First-principles data

1. Pt2Co3 [R-3m]: MS1 N(E) within ~0.2 eV of EF 0.787 states/eV per atom, spin polarization P close to the Fermi level -55.55 %, highest spin moment of any atom 1.940 Bohr magnetons
2. B2 NiMn: WC N(E) within ~0.2 eV of EF 0.776 states/eV per atom, mean Fermi speed 3.543 10⁵ m/s, spin polarization P close to the Fermi level -59.67 %, highest spin moment of any atom 3.513 Bohr magnetons
3. YAu2Ge2 [#139], at 3 GPa: r2SCAN+SOC N(E) within ~0.2 eV of EF 0.237 states/eV per atom
4. YLuBiO2 [#107]: HSE06 N(E) within ~0.2 eV of EF 0.100 states/eV per atom
5. BaMg2Ge2 [#139], at the lattice parameters of BaMg2Au2: PBEsol N(E) within ~0.2 eV of EF 0.551 states/eV per atom, directionally averaged bare plasma frequency 4.024 eV, free-carrier plasma energy in the ab plane 3.913 eV, free-carrier plasma energy in the c direction 4.239 eV, direction-averaged ρλ 15.29 10⁻¹⁶ Ω m², bulk resistivity × MFP, basal plane 17.14 10⁻¹⁶ Ω m²
6. Cu3SbS4 [P-43m]: LDA+SOC N(E) within ~0.2 eV of EF 0.265 states/eV per atom
7. PtNi5 [#187], biaxially strained by -1.5% in the (0001) plane: LDA N(E) within ~0.2 eV of EF 1.974 states/eV per atom, spin polarization P close to the Fermi level -79.15 %, highest spin moment of any atom 0.623 Bohr magnetons, total energy per atom referenced to zero strain 6.993 meV atom⁻¹, mean in-plane stress σ∥ (positive = tensile) -6.810 GPa
8. Zr2VB4 [Immm], -1.2% biaxial strain in the (001) plane: HSE06 N(E) within ~0.2 eV of EF 0.337 states/eV per atom, total energy per atom referenced to zero strain 3.511 meV atom⁻¹, mean in-plane stress σ∥ (positive = tensile) -4.298 GPa
9. CoAl2 [#225]: SCAN N(E) within ~0.2 eV of EF 0.584 states/eV per atom, mean Fermi speed 6.029 10⁵ m/s
10. Zr4PdAg [#65]: PBEsol N(E) within ~0.2 eV of EF 0.561 states/eV per atom, G_Hill 43.59 GPa, E_VRH 117.0 GPa, directionally averaged bare plasma frequency 3.733 eV, direction-averaged ρλ 19.25 10⁻¹⁶ Ω m², Hill-averaged Poisson ratio 0.343
11. InGaPSb [P3m1], -1% biaxial strain in the (0001) plane: HSE06 N(E) within ~0.2 eV of EF 0.067 states/eV per atom
12. Zr4LiZn3 [#123]: HSE06 N(E) within ~0.2 eV of EF 0.542 states/eV per atom
13. KCo2As2 [#139]: r2SCAN+rVV10 N(E) within ~0.2 eV of EF 0.387 states/eV per atom
14. YPd2Al [#194], at 12 GPa: PBEsol N(E) within ~0.2 eV of EF 0.523 states/eV per atom
15. NbWTa2Si4 [#25]: HISS N(E) within ~0.2 eV of EF 0.319 states/eV per atom
16. RuO2 [P42/mnm], +5.4% shear strain between [110] and [001]: revTPSS N(E) within ~0.2 eV of EF 0.550 states/eV per atom